First-principles data

Q: What does r2SCAN+rVV10 give for AgHgCdAlS4 (No. 82)?
A: The density is 5.18 g/cm³, the energy above the lowest-energy combination of other phases is 14 meV per atom and the cohesion energy is 3.35 eV per atom.

Q: What does r2SCAN give for Hf(CN2)2 (Pbcn)?
A: The density is 3.80 g/cm³, the energy above the lowest-energy combination of other phases is 24 meV per atom and the cohesion energy is 6.46 eV per atom.

Task: estimate the r2SCAN result for CrMnB2 (Amm2).
Answer: density 6.37 g/cm³, energy above the lowest-energy combination of other phases 11 meV per atom, cohesion energy 5.21 eV per atom and Fermi-level density of states 0.30 per eV per atom

Q: What does r2SCAN give for ordered Mg1.5Hg0.5Au (No. 123)?
A: The density is 10.00 g/cm³, the energy above the lowest-energy combination of other phases is -2 meV per atom, the cohesion energy is 2.56 eV per atom and the Fermi-level density of states is 0.26 per eV per atom.

Task: estimate the r2SCAN result for sigma-phase Nb2Rh.
Answer: density 9.65 g/cm³, energy above the lowest-energy combination of other phases -5 meV per atom, cohesion energy 6.47 eV per atom and Fermi-level density of states 0.88 per eV per atom

Task: estimate the r2SCAN+rVV10 result for Y5Sb4S (No. 87).
Answer: density 5.74 g/cm³, energy above the lowest-energy combination of other phases 23 meV per atom, cohesion energy 5.16 eV per atom and Fermi-level density of states 0.21 per eV per atom

Task: estimate the HSE06 result for HfTe4 (No. 124).
Answer: density 7.20 g/cm³ and energy above the lowest-energy combination of other phases 30 meV per atom

Task: estimate the r2SCAN result for Ta2V3Si (No. 194).
Answer: density 10.32 g/cm³, energy above the lowest-energy combination of other phases 36 meV per atom, cohesion energy 6.11 eV per atom and Fermi-level density of states 0.91 per eV per atom

Task: estimate the r2SCAN result for Ba4P2O (No. 14).
Answer: density 4.66 g/cm³, energy above the lowest-energy combination of other phases -16 meV per atom and cohesion energy 4.23 eV per atom

Task: estimate the r2SCAN result for Zr3NiAs2 (No. 62).
Answer: density 7.43 g/cm³, energy above the lowest-energy combination of other phases 19 meV per atom, cohesion energy 5.62 eV per atom and Fermi-level density of states 0.53 per eV per atom

Task: estimate the r2SCAN+rVV10 result for CsTh3Te6 (No. 162).
Answer: density 5.43 g/cm³, energy above the lowest-energy combination of other phases 100 meV per atom, cohesion energy 4.81 eV per atom and Fermi-level density of states 0.69 per eV per atom

Q: What does r2SCAN give for CuHg2InS4 (No. 121)?
A: The density is 6.25 g/cm³, the energy above the lowest-energy combination of other phases is 15 meV per atom and the cohesion energy is 2.80 eV per atom.

Q: What does r2SCAN give for Ca2Pt3Al9 (Cmcm)?
A: The density is 6.36 g/cm³, the energy above the lowest-energy combination of other phases is -102 meV per atom, the cohesion energy is 4.69 eV per atom and the Fermi-level density of states is 0.15 per eV per atom.

Task: estimate the r2SCAN result for Ca2PtAg (No. 11).
Answer: density 6.53 g/cm³, energy above the lowest-energy combination of other phases -1 meV per atom, cohesion energy 3.86 eV per atom and Fermi-level density of states 0.35 per eV per atom

Task: estimate the r2SCAN result for Ba2CaUO6 (No. 14).
Answer: density 6.58 g/cm³, energy above the lowest-energy combination of other phases -52 meV per atom and cohesion energy 6.26 eV per atom

Task: estimate the HSE06 result for In2BiP (I-42d).
Answer: density 6.22 g/cm³ and energy above the lowest-energy combination of other phases 45 meV per atom

Task: estimate the r2SCAN result for Hf3Zr2Si4 (No. 14).
Answer: density 8.52 g/cm³, energy above the lowest-energy combination of other phases -13 meV per atom, cohesion energy 6.38 eV per atom and Fermi-level density of states 0.49 per eV per atom

Q: What does r2SCAN give for Li7NbO6 (No. 146)?
A: The density is 3.08 g/cm³, the energy above the lowest-energy combination of other phases is 39 meV per atom and the cohesion energy is 4.79 eV per atom.

Task: estimate the r2SCAN+U result for Magnéli phase V7O13.
Answer: density 4.66 g/cm³, energy above the lowest-energy combination of other phases 4 meV per atom and Fermi-level density of states 0.08 per eV per atom

Q: What does r2SCAN give for VPt8 (I4/mmm)?
A: The density is 19.85 g/cm³, the energy above the lowest-energy combination of other phases is -31 meV per atom, the cohesion energy is 5.86 eV per atom and the Fermi-level density of states is 1.05 per eV per atom.

Q: What does r2SCAN+U give for wolframite-type MgWO4 (No. 13)?
A: The density is 6.89 g/cm³ and the energy above the lowest-energy combination of other phases is -100 meV per atom.
In experiments on it, the density is 6.8 g/cm³ (monoclinic).

Task: estimate the r2SCAN result for PdAuPb4 (No. 125).
Answer: density 12.50 g/cm³, energy above the lowest-energy combination of other phases 6 meV per atom, cohesion energy 3.27 eV per atom and Fermi-level density of states 0.42 per eV per atom

Task: estimate the r2SCAN result for Tc2Al (No. 139).
Answer: density 8.87 g/cm³, energy above the lowest-energy combination of other phases -110 meV per atom and Fermi-level density of states 0.57 per eV per atom
Experiment gives it a density of 8.895 g/cm³ (X-ray).

Q: What does r2SCAN+rVV10 give for TiO(SO4) (No. 62)?
A: The density is 2.79 g/cm³, the energy above the lowest-energy combination of other phases is 21 meV per atom and the cohesion energy is 5.42 eV per atom.
Experiment gives TiO(SO4) (phase not stated) a density of 2.96 g/cm³.